{"compound": "AlGa5P6", "space_group": "No. 8", "system": "under biaxial strain of +2% in the (100) plane, other dimensions fixed", "method": "GFN1-xTB (tight binding)", "energy relative to the unstrained cell [meV/atom]": 9.009, "mean in-plane stress, positive in tension [GPa]": 3.085}
{"compound": "ordered Hf0.25Zr0.75O2", "space_group": "No. 6", "method": "PBEsol", "lattice constant a [Å]": 5.378, "lattice constant b [Å]": 3.411, "lattice constant c [Å]": 7.635, "density [g/cm³]": 6.878, "mean distance to the nearest neighbour [Å]": 2.083, "β of the conventional cell [°]": 90.21}